First-principles data

## monolayer CuInP2Se6 with a CuInP2S6-type structure, biaxial strain: +4%, relaxed, initial structure: polar, dipole: up
PBEsol results
remark: the same calculation in r2SCAN+rVV10 missed its lab check
mobile cation height relative to the layer center, up positive: 1.310 Å